[DFT (PBEsol)] BiRu2AsO6 (space group R3), (0001) biaxial strain, ε = +1%: elastic strain energy = 2.293 meV per atom, average in-plane stress (σxx + σyy)/2 (tensile > 0) = 3.389 GPa